DFT results

harmonic transition-state theory on optB88-vdW//rev-vdW-DF2 run on elementary step Al(CH3)2Cl* + TiBr4* → Al(CH3)2BrCl* + TiBr3* on Al-terminated Al3Ti(110) (remark: the same calculation in rev-vdW-DF2 missed its lab check on barriers; an adsorbate has partly split; the program warned about an electronic state; only an estimate, as no saddle converged) finished: common logarithm of the rate constant of the forward reaction in s⁻¹ per site, at 200 °C and unit coverages = 8.1, common logarithm of the rate constant of the forward reaction in s⁻¹ per site, at 300 °C and unit coverages = 9.0, common logarithm of the rate constant of the forward reaction in s⁻¹ per site, at 400 °C and unit coverages = 9.7
TASK on r²SCAN+rVV10 geometries run on 2H-WSe2 (P63/mmc) with As on 6.25% of the Se sites (2.0×10²¹ cm⁻³), bulk layered crystal, periodic array of neutral dopants, at the undoped r2SCAN+rVV10 lattice, no spin-orbit coupling (remark: the same calculation in HSE06 missed its lab check) finished: theoretical ΔE_g on doping (host-like band edges) = -0.178 eV
r²SCAN+rVV10 run on Si(100)-(2×1), with one Cl on each dimer atom, surface Cl atom (bonded to Si of the adsorbate; 2.8 Å above the adsorbate-free surface's top heavy atom) beside reacted SiH2I2 (split into ClH2ISi (with Cl from the slab, with no bond to the surface) and I (on Si)), coverage 0.85 per nm² (remark: other products may be lower) finished: Cl–Si(ads) bond length = 2.04 angstrom
rev-vdW-DF2 run on bond scission of adsorbed AlH2 that gives AlH* and H* on ruthenium (0001) (remark: this method missed its lab check) finished: forward barrier E_a,fwd, referenced to the adsorbed reactant = 0.06 eV
PBE0-D4//rev-vdW-DF2 run on solid Y(C9H19N2)(C5Me5)2 (C9H19N2 has SMILES CCC(=NC(C)C)[N-]C(C)C), P21/c molecular crystal with 4 formula units in the primitive unit cell (remark: the same calculation in rev-vdW-DF2 missed its lab check on differences between like compounds) finished: sublimation energy excluding zero-point and thermal contributions = 121.0 kJ mol⁻¹, ΔH_sub(298 K) estimated as ΔE_static − 2RT = 116.1 kJ mol⁻¹, van der Waals (D4) contribution to the static-lattice sublimation energy = 144.0 kJ mol⁻¹
r²SCAN+rVV10 run on p(2×2)-O/Ir(111) (0.25 ML, fcc hollow), O atom (in O2; bonded to O, and to Ir of the surface) of reacted O3 (split into O2 (on Ir) and O (on Ir)), θ = 0.98 nm⁻² (remark: other products may be lower) finished: bond distance R(O–O) = 1.42 angstrom, distance from adsorbate O to the bonded surface Ir atom = 1.99 angstrom, height relative to the topmost heavy atom of the surface before adsorption = 0.7 angstrom
PBEsol ΔSCF on r²SCAN+rVV10 geometries run on Mo(110) surface with a 1/2 ML (2×1) oxygen overlayer in threefold sites, C atom (bonded to H and 2 C; one of 5 alike) of intact adsorbed benzaldehyde, θ = 0.89 nm⁻² (remark: not checked against measurements) finished: core-level C 1s binding-energy shift (relative to C bonded to H and 2 C in gaseous benzaldehyde, 1.38 and 1.39 Å from its heavy neighbours, after adding the adsorbate-free surface's work function) = -1.72 eV
PBE0-D3(BJ)//ωB97X-D3(BJ) run on the gas-phase dissociation NbF5(AsH3) → NbF4(AsH3) + F (remark: not checked against measurements) finished: energy required to break the bond at T = 0 K = 5.19 eV
PBEsol (partly with r²SCAN force constants) + T-matrix and Boltzmann transport run on C in Fd-3m, O interstitial (O_i), 1 × 10²⁰ neutral defects per cubic centimeter (remark: the same calculation in r2SCAN missed its lab check; from a small supercell, whose images affect the defect strongly) finished: lattice thermal conductivity at 300 K with a boundary scattering length of 20 nm = 68.2 W/mK, lattice thermal conductivity at 300 K with a boundary scattering length of 100 nm = 206 W/mK, lattice thermal conductivity at 300 K with a boundary scattering length of 1000 nm = 503 W/mK
ωB97M-V//ωB97X-D3(BJ) run on gas-phase dissociative electron attachment e⁻ + tBuSH → StBu + H⁻, parent molecule: tert-butanethiol (remark: not checked against measurements) finished: 0 K thermochemical limit for the reaction = 2.97 eV
DFT-r2SCAN run on amorphous mixed oxide of indium, gallium and zinc in the atomic proportions 3:1:1, O atom (bonded to 4 In at 2.14 to 2.35 Å), pristine, quenched model 3 (remark: such values missed their lab check; a learned potential made the glass; the sign means little, as η is near 1) finished: ¹⁷O quadrupole coupling constant (C_Q) = -2.81 MHz, η_Q = 0.96
DFT (LDA) run on TiO2 in the rutile structure with Ti partially replaced by Al and Ta (1 and 1, respectively, in 8 formula units), epitaxial (001) film at a biaxial strain of 0%, most stable of the arrangements tested, Cm phase, in the ideal rutile frame with a ≤ b (remark: the same calculation in r2SCAN+rVV10 missed its lab check; the cell is polar, so this may be a frozen ferroelectric's response; r2SCAN+rVV10 missed a lab check of how strain shifts anatase's soft mode; undoped rutile TiO2 comes out much too soft) finished: soft phonon frequency for polarization along a = 115 cm⁻¹, b-axis soft-mode frequency = 115 cm⁻¹, frequency of the c-polarised soft phonon = 115 cm⁻¹, soft-mode fraction of the ionic dielectric constant along a = 0.31, b-axis soft-mode contribution normalized to the b-axis ionic dielectric constant = 0.31, ratio of the soft-mode dielectric strength to the ionic permittivity along c = 0.10